DFT results

We ran DFT-r2SCAN on ScAl2B6 [P6/mmm] and found that its volume is 8.9 Å^3/atom.
We ran DFT-r2SCAN on the (111) face of CaNdB<sub>12</sub> [Fm-3m] and found that its surface formation energy is 1.83 J/m2.
When stannite silver zinc tin sulfide is calculated with DFT-HSE06, the computed minimum vertical gap between the valence and conduction bands is 1.36 eV.
We ran DFT-r2SCAN on Sc3InN2 [P63/mmc] and found that its K<sub>0</sub> is 130 GPa.
We ran DFT-r2SCAN on MgCoZn [Imma] and found that its modulus of rigidity is 55 GPa and its Young's modulus E is 139 GPa.
When Bi<sub>2</sub>In<sub>2</sub>Se<sub>5</sub> [P3m1] (temperature: 300, grain: 20) is calculated with r²SCAN+rVV10, the LTC in the direction of easiest heat flow at 300 K from the phonon Boltzmann equation at the r2SCAN level is 4.48 W/m-K, the average lattice thermal conductivity κ<sub>L</sub> at 300 K without isotope scattering (Boltzmann transport equation, r2SCAN) is 3.19 W/m-K, the four-phonon scattering rate of heat-carrying phonons normalized to their total rate at 300 K (Boltzmann equation, r2SCAN functional) is 10.7 %, the r2SCAN BTE mean free path Λ<sub>50</sub> at 50% thermal conductivity accumulation at 300 K is 39.1 nm, the κ<sub>ph</sub>,a (300 K, r2SCAN BTE) is 4.48 W/m-K and the lattice contribution to the thermal conductivity along b at 300 K (Boltzmann transport, r2SCAN meta-GGA) is 4.48 W/m-K.
When lithium antimonate [R3c] is calculated with DFT-r2SCAN, the K<sub>0</sub> is 151 GPa.
When LiPrAs [P4/nmm] is calculated with DFT-r2SCAN (remark: 4f levels left out), the computed energy band gap is 0.00 eV.
We ran optB86b-vdW on TaBSe [R-3m] and found that its volume is 15.0 Å^3/atom.
Experiment gives AgGaTe2 (I-42d) a thermal conductivity of 1 W/(m K) (chalcopyrite, 300 K). We ran DFT-HSE06 on silver gallium telluride [I-42d] (temperature: 300) and found that its highest principal lattice thermal conductivity at 300 K from the Peierls–Boltzmann equation with the HSE06 hybrid functional is 2.08 W/m-K, its κ<sub>L</sub>,avg (300 K, isotopically pure, BTE, HSE06) is 2.09 W/m-K, its τ<sub>4ph</sub>⁻¹/τ<sub>tot</sub>⁻¹ for heat-carrying phonons at T = 300 K (HSE06, Boltzmann equation) is 21.8 %, its cutoff MFP giving half of the total lattice thermal conductivity at 300 K by the BTE with the HSE06 hybrid functional is 100.5 nm, its κ<sub>ph</sub>(300 K) along a from HSE06 Boltzmann transport calculations is 2.08 W/m-K and its HSE06 phonon thermal conductivity in the b direction at 300 K from Boltzmann transport theory is 2.08 W/m-K.
When Pb<sub>2</sub>TmSbO<sub>6</sub> [C2/c] is calculated with r²SCANh, the static k value is 48.8.
We ran the Boltzmann equation for a metal (r²SCAN, scaled by Ziman's formula, with PBEsol's spin-orbit correction) on LaGeBi [Cmcm] and found that its r2SCAN Ziman electron-phonon resistivity at 77 K, SOC-corrected where applicable is 6.83 μΩ·cm.